N,H-codoped polar orthorhombic ZrO$_{2}$ (Pca2_1) with N on 1.56% and H on 1.56% of the anion sites, stress-free, Zr32O62NH cell, single domain, axis 1 the long one and 3 along the polarization as counted from fluorite / r2SCAN+rVV10 / clamped-ion piezoelectric coefficient e33 0.65 C/m2 / e33^int -2.10 C/m2 / clamped-ion elastic stiffness C33 423 GPa
polar Pca2₁ ZrO$_{2}$ with cation-site fractions of 6.25% Ba and 12.5% Ta, stress-free, one quasi-random Zr26Ta4Ba2O64 cell, single domain, axis 1 the long one and 3 along the polarization as counted from fluorite / r2SCAN+rVV10 / clamped-ion piezoelectric coefficient e33 0.63 C/m2 / e33^int -2.25 C/m2 / clamped-ion elastic stiffness C33 406 GPa
polar Pca2₁ HfO$_{2}$ with cation-site fractions of 3.12% Mg and 3.12% W, stress-free, one quasi-random Hf30MgWO64 cell, single domain, axis 1 the long one and 3 along the polarization as counted from fluorite / r2SCAN+rVV10 / clamped-ion piezoelectric coefficient e33 0.61 C/m2 / e33^int -2.05 C/m2 / clamped-ion elastic stiffness C33 455 GPa
wurtzite ZnO with 8.33% Na and 8.33% Sc on the cation sublattice, stress-free, one quasi-random Zn40Na4Sc4O48 cell, single domain / r2SCAN+rVV10 / clamped-ion piezoelectric coefficient e33 -0.59 C/m2 / e33^int 2.09 C/m2 / clamped-ion elastic stiffness C33 280 GPa
Na-doped wurtzite Zn$_{0.67}$Mg$_{0.33}$O with 8.33% cation substitution and compensating O vacancies on 4.17% of O sites, stress-free, one quasi-random Zn28Mg16Na4O46 cell, single domain / r2SCAN+rVV10 / clamped-ion piezoelectric coefficient e33 -0.38 C/m2 / e33^int 1.88 C/m2 / clamped-ion elastic stiffness C33 266 GPa